DFT results

r2SCAN+rVV10 predicts that GaMe3 adsorbed on fluorinated hexagonal La2O3(0001), with 15.0 F per nm² (coverage 0.83 per nm², intact) (remark: one of several forms of this termination; the surface is metastable, as it has a lower form) has a min. d(C–La), adsorbate C to surface La of 2.99 angstrom, a min. d(Ga–F), adsorbate Ga to surface F of 2.13 angstrom and a largest change in Ga-C bond length on adsorption of 0.042 angstrom.